Crystal & Space group & Method & Result \\
\hline
intermetallic LaYNiRh & Amm2, No. 38 & DFT (r2SCAN) & zz component of the La electric-field-gradient tensor in its principal axis system -0.73 ×10²¹ V/m²; η of the EFG at La 0.71; magnitude of e²qQ/h at the La site 3.61 MHz; La NQR frequency ν_NQR (highest line) 0.733 MHz; zz component of the Y electric-field-gradient tensor in its principal axis system -3.52 ×10²¹ V/m²; η of the EFG at Y 0.60 \\
fluoro-tremolite Ca2Mg5Si8O22F2 & - & GW (G0W0@r²SCAN) & calculated band gap 8.8 eV \\
IrZn2 & P4/mmm & DFT (r2SCAN) & g(E_F) 0.31 per eV per atom \\
intermetallic MnAu5Ga & Cmcm, No. 63 & DFT (r2SCAN) & shortest Au–Ga distance 2.45 Å; shortest Mn–Au distance 2.75 Å \\